PBE0-D3(BJ)//ωB97X-D3(BJ) run on the gas-phase protolysis IrHF5 + H2 → IrH2F4 + HF (remark: the same calculation in ωB97M-V missed its lab check on activation energies; one step's saddle wasn't found in DFT; a far lower saddle may exist; strong spin-orbit coupling is left out) finished: transition-state enthalpy at 298 K relative to the separated reactants, doublet path, step 1 of 2 = 156.7 kJ/mol
BEEF-vdW on rev-vdW-DF2 geometries run on bare monoclinic HfO2(001), ordered monolayer of the carboxylic acid C12H25NO2 (R-COOH → RCOO* + H*, R = 11-aminoundecyl, H* on a surface anion), 3.79 molecules per nm², 1 per cell (remark: not checked against measurements; the surface may rebuild to a lower form; includes a rearrangement of the surface) finished: SAM formation energy per molecule vs the unfunctionalized surface and gas-phase precursor (negative if exothermic) = -2.52 eV